Within HSE06 hybrid DFT, AgSbS (Pnma) is found to have a computed widest band gap in the vicinity of the Fermi level of 0.897 eV and a computed HOMO-LUMO gap of 0.897 eV.